First-principles data

hexagonal LaHBr$_{2}$ (space group P6$_{3}$/mmc), atomically thin sheet, 3 layers thick | rev-vdW-DF2 | electron affinity 3.50 eV
orthorhombic Sr$_{2}$HfTe$_{4}$ (space group Pbam), (0 1 0) slab, 13.1 Å thick film | HSE06 hybrid DFT | electron affinity 3.43 eV